Q: What does r2SCAN give for KAgNpS3 [Cmcm, No. 63]?
A: The mean Bader basin volume (K) is 21.9 Å³, the mean Bader basin volume (Ag) is 19.7 Å³, the mean Bader basin volume (Np) is 19.1 Å³ and the mean Bader basin volume (S) is 30.1 Å³.

Q: What does r2SCAN give for AmSiBO5 [P31, No. 144]?
A: The electron density of states mass is 19 m_e, the effective density of conduction states at 300 K is 2e+21 per cm³, the distance to the next conduction band of its spin is 0.00 eV, the distance to the conduction bottom of the other spin is 2.32 eV, the hole density of states mass is 19 m_e and the effective density of valence states at 300 K is 2e+21 per cm³.

Q: What does HSE06 give for ZnF2 [P42/nmc, No. 137]?
A: The theoretical band gap is 6.3 eV.
In experiments on ZnF2 (P42/mnm), the band gap is 7.0 eV.

Task: estimate the r2SCAN result for Co2SnP [Pmmn].
Answer: absorption of a small sphere in water (400 to 700 nm) 14 μm²/μm³ and absorption of a small sphere in water (700 to 1350 nm) 4.3 μm²/μm³

Task: estimate the r²SCAN+U result for NaCrV2O7 [C2, No. 5].
Answer: mean electron effective mass 6.00 m_e

Task: estimate the r²SCAN shifted to the HSE06 gap result for CuCdVO4 [Cmcm, No. 63].
Answer: theoretical onset above band gap 0.09 eV, onset of direct absorption at 10 per μm 2.61 eV, direct absorption at 589 nm 0.00 per μm and efficiency of an ideal solar cell 0.5 μm thick by direct absorption 13.1 %

Q: What does r2SCAN give for Fe4Co [I4/mmm, No. 139]?
A: The states at the Fermi level per eV per atom of its element (Fe 3d) is 0.39 and the states at the Fermi level per eV per atom of its element (Co 3d) is 0.14.

Q: What does r²SCAN+U give for Ag3CoCl2F6 [P-1, No. 2]?
A: The field gradient Vzz (Co) is 12.1 ×10²¹ V/m², the field gradient's asymmetry (Co) is 0.04, the quadrupole coupling size (Co) is 123 MHz, the highest NQR line (Co) is 26.4 MHz, the field gradient Vzz (Cl) is 17.0 ×10²¹ V/m² and the field gradient's asymmetry (Cl) is 0.34.

Task: estimate the r²SCAN+U result for PbIn2NpCl8 [P2/m, No. 10].
Answer: nearest neighbours (Np–Cl) 2.56 Å, nearest neighbours (Pb–Cl) 2.87 Å and nearest neighbours (In–Cl) 2.92 Å

Q: What does r2SCAN give for ScTiRu2 [P4/mmm, No. 123]?
A: The interband ε2 (0.5 eV) is 23, the interband ε2 (0.75 eV) is 18, the interband ε2 (1 eV) is 5.7, the interband ε2 (1.25 eV) is 3.5, the interband ε2 (1.5 eV) is 9.2 and the interband ε2 (2 eV) is 27.

Task: estimate the r²SCAN shifted to the HSE06 gap result for Cu2HfS3 [C2/m, No. 12].
Answer: refractive index at 589 nm (at 36° from a) 3.16, refractive index at 589 nm (along b) 3.30 and refractive index at 589 nm (at 41° from c) 3.47

Task: estimate the r2SCAN result for La5Zn2Te [I4/mcm, No. 140].
Answer: states at Fermi level with spin-orbit coupling 0.98 per eV per atom